Computed values

According to PBEsol, In2Ga2BN5 [I-4m2, no. 119] has a min. optical phonon freq. at Γ (imag. as negative) of -262.0 cm-1.

According to rev-vdW-DF2, AlSiTe [R-3m, no. 166] (+1.5% shear strain between [1-100] and [0001]) has a calculated direct band gap of 1.171 eV.

At the PBEsol level, Cd3HgS3Te [R3m, no. 160] shows a C33 of 83.71 GPa, a C44 of 13.61 GPa, a Poisson's ratio ν_H in the Hill approximation of 0.369, a polycrystalline longitudinal sound velocity of 3.587 km/s, a transverse wave speed c_T in a polycrystalline solid of 1.634 km/s and a Θ_D (elastic) of 182.7 K.

According to HSE06, tungsten(IV) oxide (WO2) [Fm-3m, no. 225] has a min. optical phonon freq. at Γ (imag. as negative) of -450.1 cm-1.